First-principles data

Calculations on SrRuRhSi₂ [No. 119] with GGA-PBEsol yield a volume per atom of 17.6 Å³/atom.